compound & space group & system & functional & magnetization M [μ_B/atom] & experiment \\
\hline
Co & Fm-3m & - & DFT (r2SCAN) & 1.83 & saturation moment per atom 1.75 μB (fcc) \\
Ni (001) surface & - & film thickness 6.9 Å & DFT (PBE) & 0.67 & - \\
L10 NiFe (110) surface & - & film thickness 3.5 Å & RPBE & 1.78 & - \\
β-FeB & Pnma & (001) surface, 7.9 Å film & revPBE & 0.85 & - \\